Calculated properties

[r2SCAN+rVV10] freestanding HfO₂ membrane with (111) faces and 5 cation layers, derived from the monoclinic P21/c polymorph, surface cell: 2 × 1, adsorbates: none (remark: the same calculation in HSE06 missed its lab check; the k-mesh can miss a band edge): ionisation potential from the bulk valence band maximum averaged over the two faces = 7.36 eV
[r2SCAN+rVV10] vacuum-separated ZrO₂ (101) slab containing 5 cation planes and constructed from the non-centrosymmetric orthorhombic structure (space group Pca2_1), without surface passivation, polar axis along [001], surfaces designated by the film's polarization as cut (remark: not checked against measurements; the film left that phase as it relaxed, and what it became depends on the search; the k-mesh can miss a band edge): ionisation energy of the positively polarised face = 6.63 eV, E_vac − E_VBM at the negative polar surface = 6.63 eV, χ (P⁺ surface) = 2.53 eV, P− surface electron affinity = 2.53 eV, calculated energy gap (counting any surface states) = 4.10 eV